PBEsol on rescaled r²SCAN geometries run on TiSi2 (space group Cmcm), free-standing 1.14 nm thick (110) film, 20 atomic layers, both faces Si-terminated and cut 0.40 Å above the next Si layer, 300 K, current along [1-10] (remark: not checked against measurements) finished: ballistic conductance per unit width = 3.43 G₀/nm, Sharvin conductance per unit area = 0.235 ×10¹⁵ S/m², conductance per unit cross section relative to bulk in the ballistic limit = 0.933, σ/σ_bulk (same constant τ) = 0.571